DFT results

* Mo17O47 (P2/m, monoclinic): DFT (PBEsol) electronic DOS in a window of about ±0.4 eV centered on the Fermi energy 0.214 states/eV per atom
* Cu2PtNiAl4 (Fmm2, orthorhombic): DFT (PBEsol) electronic DOS in a window of about ±0.4 eV centered on the Fermi energy 0.244 states/eV per atom, max. Γ phonon freq. (computed cell) 372.0 1/cm, total-energy difference E − E(ordered P4/mmm) -10.68 meV per atom
* Ag2FeCuP2O8 (P-4, tetragonal), with the lattice vectors of Ag2FeCuAs2O8: OFR2 electronic DOS in a window of about ±0.4 eV centered on the Fermi energy 0.194 states/eV per atom, spin polarization near the Fermi level -89.54 %, largest on-site spin moment 3.678 μ_B
* Ir6LiAl5 (Cmmm, orthorhombic): WC electronic DOS in a window of about ±0.4 eV centered on the Fermi energy 0.205 states/eV per atom
* SnMo2Se8 (P-3m1, trigonal): rVV10 electronic DOS in a window of about ±0.4 eV centered on the Fermi energy 0.536 states/eV per atom, G_VRH 5.03 GPa, aggregate Young's modulus Y (VRH) 14.30 GPa, C11 46.88 GPa, C12 34.12 GPa, C13 24.51 GPa
* TaTiSi4 (P2/c, monoclinic), under biaxial strain of +0.75% in the (100) plane: r2SCAN meta-GGA electronic DOS in a window of about ±0.4 eV centered on the Fermi energy 0.277 states/eV per atom, E_strain 1.859 meV per atom, average of the two in-plane principal stresses (tension taken as positive) 2.724 GPa
* ordered Sc2Ni3Si0.5Ge0.5 (P-3m1, trigonal): r2SCAN meta-GGA electronic DOS in a window of about ±0.4 eV centered on the Fermi energy 0.562 states/eV per atom
* InGaNAs (Pmm2, orthorhombic): SCAN electronic DOS in a window of about ±0.4 eV centered on the Fermi energy 0.124 states/eV per atom
* HfVPt2Se8 (P2/m), spins alternating (001) planes: r2SCAN+D3(BJ) electronic DOS in a window of about ±0.4 eV centered on the Fermi energy 0.348 states/eV per atom, largest on-site spin moment 1.547 μ_B, relative energy vs. FM start -0.44 meV per V atom
* Nb2WReTe8 (Pmm2, orthorhombic): LDA+SOC electronic DOS in a window of about ±0.4 eV centered on the Fermi energy 0.582 states/eV per atom
* Zr3TaSi4C8 (P1, triclinic): r2SCAN meta-GGA electronic DOS in a window of about ±0.4 eV centered on the Fermi energy 0.183 states/eV per atom
* Sc8Mn3SnN2 (Amm2, orthorhombic): DFT (PBEsol) electronic DOS in a window of about ±0.4 eV centered on the Fermi energy 1.049 states/eV per atom, spin polarization near the Fermi level -29.70 %, largest on-site spin moment 3.490 μ_B